Simulation summary

Compound	System	Method	Remark	Arrhenius Ea for molecular desorption at 400 °C [eV]	log10 k_des (k_des in s⁻¹) for desorption of the intact molecule at 250 °C	log10 k_des (k_des in s⁻¹) for desorption of the intact molecule at 400 °C	log10 k_des (k_des in s⁻¹) for desorption of the intact molecule at 550 °C
bare Mo(110)	MoCl5 adsorbed on a full inhibitor layer of hexanethiol (bound by HexSH → C6H13S* + ½ H2; 5.9 per nm²), 1.54 nm² cell	transition-state theory on optB88-vdW//r2SCAN+rVV10	not checked against measurements; each molecule is taken to wait as the bound ion; the adsorbed precursor is ionized, so this holds only at about one per cell; with estimated vibrations	1.19	5.3	7.9	9.5